amorphous SiO2 with 4.1 OH per nm², reaction O-H* + Ru(EtCp)2 → O-Ru(EtCp)* + EtCpH (Ru(EtCp)2 = bis(ethylcyclopentadienyl)ruthenium) at a full inhibitor layer of butylphosphonic acid (bound by BuPO3H2 + OH* → PC4H10O3* + H2O; 3.4 per nm²), 1.45 nm² cell, gas at 10 Pa by transition-state theory on rev-vdW-DF2//r²SCAN+rVV10 (remark: not checked against measurements; from a constrained structure, not a true saddle; one patch of a glass that a learned potential made; the slab has a lower form; with estimated vibrations) -> log10[k(250 °C)/s⁻¹] for the adsorbed precursor state reacting -64.3
a-Si3N4 with 4.3 NH2/nm² and 4.3 NH/nm², reaction [C11H19O2]* + Mo(CO)6 → [C11H19O2]Mo(CO)5* + CO at a full inhibitor layer of 2,2,6,6-tetramethyl-3,5-heptanedione (enol) (bound by Hthd + NH2* → C11H19O2* + NH3; 1.7 per nm²), less one molecule per cell,, A = 1.16 nm², P = 10 Pa by transition-state theory on optB88-vdW//r²SCAN+rVV10 (remark: not checked against measurements; its edge-sharing tetrahedra may be unusually reactive; one patch of a glass that a learned potential made; the reference layer relaxed to a lower form; the slab has a lower form; with estimated vibrations) -> log10[k(250 °C)/s⁻¹] for the adsorbed precursor state reacting -3.1
amorphous Al2O3 with 7.2 OH/nm², reaction O-[C3H9Si]* + MoO2Br2 → O-MoO2Br* + [C3H9Si]Br at a full inhibitor layer of (dimethylamino)trimethylsilane (bound by SiMe3(NMe2) + H* → SiC3H9* + C2H7N; 2.7 per nm²), less one molecule per cell,, A = 1.11 nm², P = 10 Pa by transition-state theory on rev-vdW-DF2//r²SCAN+rVV10 (remark: not checked against measurements; one patch of a glass that a learned potential made; the slab has a lower form; with estimated vibrations) -> log10[k(400 °C)/s⁻¹] for the adsorbed precursor state reacting 1.2
amorphous HfO2 with 6.7 OH/nm², reaction O-H* + Hf(MeCp)2Me(OMe) → O-Hf(MeCp)2Me* + MeOH (Hf(MeCp)2Me(OMe) = methoxo(methyl)bis(methylcyclopentadienyl)hafnium) at a full inhibitor layer of (dimethylamino)trimethylsilane (bound by SiMe3(NMe2) + H* → SiC3H9* + C2H7N; 2.5 per nm²), less one molecule per cell,, A = 1.19 nm², P = 10 Pa by transition-state theory on optB88-vdW//r²SCAN+rVV10 (remark: not checked against measurements; one patch of a glass that a learned potential made; with estimated vibrations) -> log10[k(250 °C)/s⁻¹] for the adsorbed precursor state reacting -5.9
bare ruthenium(0001), reaction HfCl4 → HfCl3* + Cl* at a full inhibitor layer of acetylacetone (enol) (bound by Hacac → C5H7O2* + ½ H2; 2.5 per nm²), A = 1.57 nm², P = 10 Pa by transition-state theory on rev-vdW-DF2//r²SCAN+rVV10 (remark: not checked against measurements; the inhibitors move aside, over an unknown barrier; with estimated vibrations) -> log10[k(250 °C)/s⁻¹] for the adsorbed precursor state reacting 8.1